| Compound | Case | Method | Remark | Initial-state In 1s binding-energy shift (relative to its element's mean in the defect-free film) [eV] | Initial-state In 1s binding-energy shift (relative to the same atom without the defect) [eV] |
|---|---|---|---|---|---|
| a-In-Ga-O (cation ratio In:Ga = 2:1) | In atom (bonded to 5 O; 3.81 Å from the defect) at interstitial H (charge +1; as a hydroxyl; nearest metals In at 2.6 Å, Ga at 2.6 Å, In at 2.7 Å, In at 2.8 Å and In at 3.5 Å) | r2SCAN | not checked against measurements; a learned potential made the glass; without the cell's charged background, about 0.2 eV higher per unit of positive charge; with the core hole its sign may differ | -0.03 | -0.04 |
| a-In-Ga-O (cation ratio In:Ga = 3:1) | In atom (with a share of the trapped electrons; neighbours O at 2.08, 2.12, 2.17, 2.26 and 2.28 Å; nearest metal In at 2.71 Å; 2.68 Å from the defect) at interstitial H (charge -1; as a hydroxyl; nearest metals In at 2.4 Å, Ga at 2.6 Å, In at 2.6 Å, In at 2.7 Å and In at 2.8 Å) | r2SCAN | not checked against measurements; a learned potential made the glass; it may ionize in a larger cell; metals trap two of the electrons, and in HSE06 such forms are almost never as stable as charge +1; without the cell's charged background, about 0.2 eV higher per unit of positive charge; with the core hole its sign may differ | -0.22 | 0.14 |
| a-In-Ga-O (cation ratio In:Ga = 1:2) | In atom (bonded to 6 O; 3.86 Å from the defect) at an O vacancy (charge +2; the missing O was bonded to 1 In and 2 Ga; nearest metals In at 2.1 Å, Ga at 2.2 Å, Ga at 2.4 Å, Ga at 3.0 Å and Ga at 3.7 Å) | r2SCAN | not checked against measurements; a learned potential made the glass; includes a lasting rearrangement of the glass; without the cell's charged background, about 0.2 eV higher per unit of positive charge; with the core hole its sign may differ | -0.38 | 0.16 |
| a-In-Zn-O (cation ratio In:Zn = 1:3) | In atom (bonded to 6 O; 3.24 Å from the defect) at an O vacancy (charge +2; the missing O was bonded to 1 In and 3 Zn; nearest metals Zn at 2.3 Å, In at 2.3 Å, Zn at 2.6 Å, Zn at 2.7 Å and Zn at 2.7 Å) | r2SCAN | not checked against measurements; a learned potential made the glass; without the cell's charged background, about 0.2 eV higher per unit of positive charge; with the core hole its sign may differ | 0.10 | 0.04 |
| amorphous indium gallium zinc oxide with an atomic ratio of In:Ga:Zn = 3:2:1 | In atom (with a share of the trapped electrons; neighbours O at 2.15, 2.23, 2.24, 2.26 and 2.61 Å; nearest metal In at 3.12 Å; 4.34 Å from the defect) at interstitial H (charge -1; as a hydroxyl; nearest metals Ga at 2.5 Å, In at 2.6 Å, Zn at 2.6 Å, Zn at 3.0 Å and In at 3.1 Å) | r2SCAN | not checked against measurements; a learned potential made the glass; it may ionize in a larger cell; metals trap two of the electrons, and in HSE06 such forms are almost never as stable as charge +1; includes a lasting rearrangement of the glass; without the cell's charged background, about 0.2 eV higher per unit of positive charge; with the core hole its sign may differ | 0.41 | 0.10 |
| amorphous indium gallium zinc oxide with an atomic ratio of In:Ga:Zn = 10:1:1 | In atom (bonded to 5 O; 3.09 Å from the defect) at interstitial H (charge -1; as H on metal; nearest metals In at 1.9 Å, In at 2.2 Å, Ga at 2.9 Å, Zn at 2.9 Å and In at 3.1 Å) | r2SCAN | not checked against measurements; a learned potential made the glass; usually not the lowest form at this charge; without the cell's charged background, about 0.2 eV higher per unit of positive charge; with the core hole its sign may differ | 0.11 | 0.06 |
| amorphous indium gallium zinc oxide with an atomic ratio of In:Ga:Zn = 3:1:2 | In atom (bonded to 5 O; to 6 O without the defect; 3.72 Å from the defect) at an O vacancy with one H 2.0 Å away (charge -1; as H on metal; the missing O was bonded to 3 In; the metals nearest to the vacant site are In at 1.7 Å, In at 1.7 Å, In at 2.2 Å, Ga at 3.6 Å and Ga at 3.6 Å) | r2SCAN | not checked against measurements; a learned potential made the glass; metals trap two of the electrons, and in HSE06 such forms are almost never as stable as charge +1; without the cell's charged background, about 0.2 eV higher per unit of positive charge; with the core hole its sign may differ | 0.12 | -0.07 |
| a-In-Zn-O (cation ratio In:Zn = 5:1) | In atom (bonded to 6 O; 3.67 Å from the defect) at interstitial H (charge +1; as a hydroxyl; nearest metals Zn at 2.4 Å, In at 2.6 Å, Zn at 2.7 Å, In at 2.7 Å and In at 2.8 Å) | r2SCAN | not checked against measurements; a learned potential made the glass; without the cell's charged background, about 0.2 eV higher per unit of positive charge; with the core hole its sign may differ | -0.56 | 0.12 |